LaPdIn2 (space group Cmcm), (010) facet by DFT (r2SCAN) => work function φ 3.0 eV
YPt2Sn (space group P63/mmc), (10-16) facet by DFT (r2SCAN) => work function φ 3.5 eV
Ag5Ga (space group P-62m), (10-10) surface by r2SCAN+rVV10 => work function φ 4.5 eV
YNiSb (space group F-43m), (100) surface, no spin by DFT (r2SCAN) => work function φ 3.4 eV
B20 cobalt monosilicide (space group P213), (100) facet, non-spin-polarized by DFT (PBEsol) => work function φ 4.6 eV; vs experiment: CoSi (P213): work function 4.87 eV (polycrystal)
ZrSb (space group P63/mmc), (10-12) facet by DFT (r2SCAN) => work function φ 3.5 eV
LaNiCuSn2 (space group P4/nmm), (103) facet, non-spin-polarized by DFT (r2SCAN) => work function φ 4.0 eV
SrBi2 (space group P21/m), (001) facet by r2SCAN+rVV10 => work function φ 3.3 eV
NbReSi (space group Pnma), (112) facet by DFT (r2SCAN) => work function φ 4.6 eV
Fe6Ga (space group R-3m), (21-37) facet by DFT (r2SCAN) => work function φ 4.1 eV
Pd13Al2 (space group C2/m), (51-2) surface by DFT (r2SCAN) => work function φ 5.0 eV
Ta2Mo3 (space group I4/mmm), (103) surface by r2SCAN+rVV10 => work function φ 4.4 eV
CaLaAl (space group P63/mmc), (11-23) facet by DFT (r2SCAN) => work function φ 2.9 eV
Zr3PtC (space group Cmcm), (130) facet by r2SCAN+rVV10 => work function φ 3.9 eV
Ti6Ge5 (space group Ibam), (001) facet by DFT (r2SCAN) => work function φ 3.5 eV
RhPtBe2 (space group Fm-3m), (311) facet by DFT (r2SCAN) => work function φ 4.6 eV